| Crystal | Symmetry | System | Method | Result |
|---|---|---|---|---|
| orthorhombic Ca-La-Pt compound CaLaPt | Cmcm | - | r2SCAN meta-GGA | formation energy -0.84 eV/atom |
| rutile tin dioxide | P4<sub>2</sub>/mnm | [001]–[110] shear strain: +3% | r2SCAN meta-GGA | mean distance to the nearest neighbour 2.057 Å; shortest distance from O to its first shell of neighbours 2.053 Å; longest distance from O to its first shell of neighbours 2.087 Å |